Simulation summary

Q: What does r2SCAN give for recoil-free γ-ray resonance absorption by tin-119 in orthorhombic Sn2Pt2Sr3 (Pbcm, orthorhombic)?
A: The ⟨δ⟩ relative to CaSnO3 or SnO2 is 1.75 mm/s.

Q: What does r2SCAN give for trigonal GaCu2Sc3 (P-3m1, trigonal)?
A: The electronic density of states at the Fermi level N(E_F) is 0.68 per eV per atom.

Task: estimate the r2SCAN result for rhombohedral Ni2LaSi (R-3m, rhombohedral).
Answer: mean net atomic charge of La from Bader analysis 1.43 e, mean net atomic charge of Ni from Bader analysis -0.64 e and mean net atomic charge of Si from Bader analysis -0.15 e

Task: estimate the r2SCAN result for orthorhombic GaCu2Sr2 (Immm, orthorhombic).
Answer: fraction of daylight transmitted by a 10-nm-thick film 41 %, width of the energy range where the principal components of Re ε differ in sign 0.00 eV and average interband ε₂ between 800 and 2500 nm 33

Q: What does r2SCAN give for rhombohedral VAm6O12 (R-3, rhombohedral)?
A: The magnitude of the Am spin magnetic moment with spin-orbit coupling is 4.92 μB, the magnitude of the V spin magnetic moment with spin-orbit coupling is 0.75 μB and the total spin magnetic moment with spin-orbit coupling is 34.00 μB per formula unit.

Task: estimate the r2SCAN result for La2Pd4Ga3Al (P-4m2).
Answer: magnitude of C_Q(Al) 2.54 MHz and maximum aluminum nuclear quadrupole resonance (NQR) frequency 0.763 MHz

Q: What does r2SCAN give for rhombohedral AlAg2NaF6 (R-3, rhombohedral)?
A: The electron effective mass m* is 0.53 mₑ.

Q: What does r2SCAN give for monoclinic CeNa2S3 (C2/m, monoclinic)?
A: The electron density-of-states effective mass is 27 mₑ, the effective conduction band density of states (300 K) is 3.5e+21 cm⁻³, the energy separation to the next conduction band is 0.00 eV, the effective hole mass is 4.3 mₑ, the hole DOS mass m_dh is 12 mₑ and the 300 K effective density of valence-band states N_V is 1e+21 cm⁻³.

Q: What does r2SCAN give for tetragonal Au5AgSi (P4/mmm, tetragonal)?
A: The C11 is 166 GPa, the C12 is 125 GPa, the C13 is 120 GPa, the C33 is 178 GPa, the C44 is 30.5 GPa and the C66 is 27.7 GPa.

Task: estimate the r²SCAN+U shifted to the HSE06 gap result for monoclinic NaFe3P3O12 (C2/c, monoclinic).
Answer: principal refractive index at 589 nm (7° from b) 1.52, refractive index at 589 nm at 12° to the c axis 1.64 and index of refraction at 589 nm approximately perpendicular to the bc-plane 1.92

Task: estimate the r²SCAN+U result for Tl2MoCl2F4 (C2/m).
Answer: mean local plus induced spin moment per Mo atom 2 μB

Q: What does r2SCAN give for tetragonal Mo5VNb2 (I4/mmm, tetragonal) (remark: metallic, and in good metals electrons carry most of the heat)?
A: The carrier thermal conductivity at room temperature according to the Wiedemann–Franz law is 150 W/mK, the Pugh's ratio B/G is 2.48, the longitudinal speed of sound is 6.27 km s⁻¹, the shear wave velocity is 3.21 km s⁻¹, the Debye velocity is 3.60 km s⁻¹, the Debye temperature θ_D is 427 K and the κ_L,min is 1.1 W/mK.